First-principles data

r²SCAN+rVV10 run on a-HfO2 (6.7 OH/nm²), N atom (bonded to 2 C and Al, and to Hf of the surface) of intact adsorbed Al(NMe2)3, coverage 0.84 per nm² (remark: one small patch, and a learned potential made the glass; at best metastable, as a reacted form is lower) finished: minimum N–C bond length = 1.48 Å, maximum N–C bond length = 1.49 Å, internuclear distance of the nitrogen-aluminum bond = 1.91 Å, adsorbate–surface N–Hf bond length = 2.45 Å, Δz above the uppermost heavy atom of the adsorbate-free surface = -0.6 Å